Task: estimate the TPSS result for Mo2ZrCN2 (space group #156) (in the Hf2ZrCN2 lattice).
Answer: density of states within about 0.2 eV of the Fermi level 0.663 states/eV per atom